HfZrTiSe6 (P312, No. 149) (+0.5% biaxial strain in the (0001) plane) was studied in TASK, where its calculated E_g^dir equals 1.167 eV.